Computed values

Calculations on substitutional bismuth on the gallium site in beta-Ga2O3 with the study of a defect in HSE06 (on r2SCAN's structures) yield a depth of the defect donor level from the conduction band edge (HSE06 hybrid functional) of 2.15 eV and a distance of the deepest charge transition level from the closer band edge, calculated with HSE06 of 2.03 eV.